Calculated properties

## Zr5CN4 in I4/mmm
SevenNet-l3i5 (machine-learned potential) results
single-crystal elastic constant C44: 105.1 GPa